Computed values

CH5N7O3 (C2/c, No. 15) / r²SCAN + spin-orbit coupling / SOC-induced valence-band spin splitting 0.00 meV / VB spin-splitting coefficient α 0.00 eV Å / SOC-induced conduction-band spin splitting 0.00 meV / conduction-band spin-splitting coefficient α 0.00 eV Å
C16H10HgN4O2 (P-1) / r²SCAN+rVV10 shifted to the HSE06 gap / refractive index at 589 nm for light polarized at 53° to a 1.62 / refractive index n for 589 nm light polarised at 17° to the c axis 2.12 / RI at 589 nm (vibration direction 40° from b) 2.56